[HSEsol] tetragonal AuGa3Pd4Sr2 (P-4m2), substitutional Zn on the Ga site (5-fold site), Zn doping level: 6.67%: near-Fermi-level density of states (DOS, window half-width ≈ 0.4 eV) = 0.364 states/eV per atom
[HSEsol] Ti2ZnN (P63/mmc): near-Fermi-level density of states (DOS, window half-width ≈ 0.4 eV) = 0.341 states/eV per atom
[hybrid DFT (HSE06)] Pd2P (Fm-3m), Zn substituting for Pd, 1 in 16: near-Fermi-level density of states (DOS, window half-width ≈ 0.4 eV) = 0.440 states/eV per atom
[hybrid DFT (HSE06)] tetragonal Mo5NbTi2 (I4/mmm): near-Fermi-level density of states (DOS, window half-width ≈ 0.4 eV) = 0.878 states/eV per atom
[HSE12s] cubic Bi2Mg6N (Fm-3m), neutral Mg-on-Bi antisite defect, 36-atom supercell: near-Fermi-level density of states (DOS, window half-width ≈ 0.4 eV) = 0.160 states/eV per atom
[r2SCAN+rVV10] trigonal NTiV (P3m1), neutral N-site vacancy, 27-atom supercell: near-Fermi-level density of states (DOS, window half-width ≈ 0.4 eV) = 0.557 states/eV per atom
[WC] BaSbP2 (C2/m): near-Fermi-level density of states (DOS, window half-width ≈ 0.4 eV) = 0.138 states/eV per atom
[DFT-PBEsol] orthorhombic AgCaLaSi3 (Fmmm), substitutional Sb on the Si site (site 1 of 2), on 1 of 12 sublattice sites: near-Fermi-level density of states (DOS, window half-width ≈ 0.4 eV) = 0.371 states/eV per atom